Simulation summary

| formula | space group | case | method | result |
|---|---|---|---|---|
| B$_{3}$NP$_{2}$ | Imm2 | - | DFT (PBEsol) | hole effective mass (harmonic mean over directions) 0.282 m_e; arithmetic mean of the Voigt and Reuss shear moduli 190.1 GPa; VRH Young's modulus 436.9 GPa; Poisson's ratio (Voigt–Reuss–Hill average) 0.149; empirical Vickers hardness estimate 28.70 GPa |
| tetragonal GeO$_{2}$ | - | -1% biaxial strain in the (001) plane | DFT (PBEsol) | hole effective mass (harmonic mean over directions) 1.234 m_e; E$_{strain}$ 2.346 meV atom⁻¹; average in-plane stress (σ$_{xx}$ + σ$_{yy}$)/2 (tensile > 0) -3.842 GPa |
| InAl$_{2}$GaS$_{6}$ | R3 | +3.6% biaxial strain in the (11-20) plane | revPBE | hole effective mass (harmonic mean over directions) 0.629 m_e |
| AlB$_{3}$N$_{2}$P$_{2}$ | R3m | at 9 GPa | LAK | hole effective mass (harmonic mean over directions) 0.382 m_e |